{"formula": "hexagonal Ac2Rh2I", "sg": "P-6m2", "xc": "r2SCAN+rVV10", "states at the Fermi level [per eV per atom]": 0.60}
{"formula": "tetragonal Ti2Pd2Cu2GaAl", "sg": "P-4m2", "xc": "DFT-r2SCAN", "states at the Fermi level [per eV per atom]": 0.44}
{"formula": "orthorhombic ScCuAl2", "sg": "Cmcm", "xc": "DFT-r2SCAN", "states at the Fermi level [per eV per atom]": 0.44}
{"formula": "tetragonal CaRh2Sn2", "sg": "P4/nmm", "xc": "DFT-r2SCAN", "states at the Fermi level [per eV per atom]": 0.48}
{"formula": "tetragonal TiNb2In", "sg": "P4/mmm", "xc": "DFT-r2SCAN", "states at the Fermi level [per eV per atom]": 1.06}
{"formula": "tetragonal Mg8Au", "sg": "I4/mmm", "xc": "DFT-r2SCAN", "states at the Fermi level [per eV per atom]": 0.36}
{"formula": "cubic GdYAgIn", "sg": "F-43m", "xc": "DFT-r2SCAN", "states at the Fermi level [per eV per atom]": 0.50}
{"formula": "NbVSn", "sg": "I4mm", "xc": "DFT-r2SCAN", "states at the Fermi level [per eV per atom]": 0.43}